DFT results

GGA-PBEsol run on Ba2N (11-20) surface (space group R-3m), film 5.9 angstroms in thickness finished: mean distance to the nearest neighbour = 2.488 Å, distance between the film's outermost nuclei = 4.169 Å, shortest distance between two atoms = 2.420 Å
GGA-PBE run on Ni2Cu3 (001) surface (space group Immm), film 19.0 angstroms in thickness finished: mean distance to the nearest neighbour = 2.474 Å, distance between the film's outermost nuclei = 17.56 Å, shortest distance between two atoms = 2.448 Å